Simulation summary

We ran hybrid DFT (HSE06) on U2AmO6 (P2) and found that its calculated lowest direct bandgap is 1.27 eV.
We ran r2SCAN shifted to the HSE06 gap on orthorhombic F4 Li1 Na2 Rb1 (Cmcm, no. 63) and found that its long-wavelength index of refraction is 1.38, its electronic dielectric constant is 1.90, its 589 nm refractive index is 1.38, its zero-frequency electronic birefringence Δn(0) is 0.005, its birefringence value (Δn) at λ = 589 nm is 0.005 and its constringence is 100.
When RbZn3(CO3)4 (R32) is calculated with DFT (r2SCAN), the formation energy per atom is -1.49 eV atom⁻¹.
We ran r2SCAN+U on orthorhombic F7 Rb1 V1 Zr1 (Cmcm, no. 63) and found that its TCW is -5.5 K.
We ran DFT (r2SCAN) on trigonal Hf6 N1 O1 (P-31c, no. 163) and found that its elastic constant C11 is 260 GPa, its elastic constant C12 is 113 GPa, its elastic constant C13 is 102 GPa, its elastic constant C33 is 281 GPa, its elastic constant C44 is 95.4 GPa and its elastic constant C15 is -3.2 GPa.
We ran DFT (r2SCAN) on hexagonal Pd3 Pt1 (P-6m2, no. 187) and found that its formation energy per atom is 0.00 eV atom⁻¹.
When C12H13NO6 (P-1) is calculated with r2SCAN+rVV10, the ⟨V_Bader⟩(C) is 8.3 Å^3, the ⟨V_Bader⟩(H) is 4.8 Å^3, the ⟨V_Bader⟩(O) is 16.9 Å^3 and the ⟨V_Bader⟩(N) is 13.8 Å^3.
When trigonal Ba1 Cl6 Na1 Tb1 (P-31c, no. 163) is calculated with r2SCAN+rVV10, the Tb–Cl nearest-neighbor distance is 2.65 Å, the Na–Cl nearest-neighbor distance is 2.75 Å and the Ba–Cl nearest-neighbor distance is 3.07 Å.
When monoclinic Ag1 Cu2 F8 (P2_1/c, no. 14) is calculated with DFT (r2SCAN), the elastic constant C11 is 37.0 GPa, the elastic constant C12 is 21.1 GPa, the elastic constant C13 is 16.6 GPa, the elastic constant C22 is 68.0 GPa, the elastic constant C23 is 22.9 GPa and the elastic constant C33 is 77.0 GPa.
We ran DFT (r2SCAN) on monoclinic Ag2 Ba2 F7 (C2/m, no. 12) and found that its calculated band gap is 0.48 eV.
When MgZr4Te8 (C2/m) is calculated with r2SCAN+rVV10, the elastic constant C44 is 24.3 GPa, the elastic constant C55 is 23.0 GPa, the elastic constant C66 is 33.0 GPa, the elastic constant C15 is 4.4 GPa, the elastic constant C25 is -5.8 GPa and the elastic constant C35 is -0.7 GPa.
We ran DFT (r2SCAN) on orthorhombic Al7 Cu5 Sc1 (Imm2, no. 44) and found that its elastic constant C11 is 224 GPa, its elastic constant C12 is 74.0 GPa, its elastic constant C13 is 57.4 GPa, its elastic constant C22 is 235 GPa, its elastic constant C23 is 64.3 GPa and its elastic constant C33 is 259 GPa.
We ran r2SCAN+U shifted to the HSE06 gap on monoclinic Ni1 O7 P2 (C2, no. 5) and found that its refractive index approximately perpendicular to (001) at a wavelength of 589 nm is 2.01, its refractive index along the b axis at 589 nm is 2.76 and its refractive index for 589 nm light polarised at an angle of 3° to the a-axis is 2.28.
We ran DFT (r2SCAN) on tetragonal Ba1 Ni1 P2 Ti1 (I-4m2, no. 119) and found that its average volume per atom is 20.2 Å³/atom.
When KGe (I41/acd) is calculated with DFT (r2SCAN), the incompressibility is 18 GPa.
We ran r2SCAN+rVV10 on triclinic C22H22Ag2N8O6S2 (P-1, no. 2) and found that its N 2p electron count per atom (filled states) is 3.6, its N 2p-band center vs. VBM (occupied states) is -5.50 eV, its H 1s electron count per atom (filled states) is 0.7, its H 1s-band center vs. VBM (occupied states) is -6.90 eV, its S 3p electron count per atom (filled states) is 1.5 and its S 3p-band center vs. VBM (occupied states) is -7.03 eV.
When monoclinic Ge1 Si1 (C2/m, no. 12) is calculated with DFT (r2SCAN), the ΔE_hull is 58 meV atom⁻¹, the cohesive energy is 4.22 eV atom⁻¹ and the calculated density is 3.81 g/cm^3.
We ran r2SCAN+rVV10 on monoclinic Ce2 S6 Tl2 U1 (C2/m, no. 12) and found that its electron effective mass along the b axis is 28 m_e and its electron m* (∥ a) is 30 m_e.
When YZnInTe3 (Pnma) is calculated with r2SCAN+rVV10 shifted to the HSE06 gap, the RI at 589 nm (along a) is 3.71, the refractive index along the b axis at 589 nm is 3.94 and the nc(589 nm) is 3.82.
When orthorhombic C1 F2 Gd1 K1 O3 (Fddd, no. 70) is calculated with DFT (r2SCAN), the TCW is 0.070 K.
When orthorhombic Ga1 Sn3 Y4 (Pmm2, no. 25) is calculated with DFT (r2SCAN), the DOS at EF with SOC is 0.56 per eV per atom.
When orthorhombic Pd1 Pt4 Zr1 (Cmcm, no. 63) is calculated with DFT (r2SCAN), the interband ε2 at 0.5 eV is 92, the interband ε2 at 0.75 eV is 60, the interband ε2 at 1 eV is 46, the interband ε2 at 1.25 eV is 38, the interband ε2 at 1.5 eV is 33 and the interband ε2 at 2 eV is 25.
When rhombohedral Li1 P1 Pb1 (R-3m, no. 166) is calculated with r2SCAN+rVV10, the formation energy per atom is -0.41 eV atom⁻¹.
We ran r2SCAN+rVV10 on monoclinic In1 Pd1 Te3 Ti1 (P2_1/m, no. 11) and found that its interband ε2 at 0.5 eV is 23, its interband ε2 at 0.75 eV is 14, its interband ε2 at 1 eV is 14, its interband ε2 at 1.25 eV is 17, its interband ε2 at 1.5 eV is 18 and its interband ε2 at 2 eV is 19.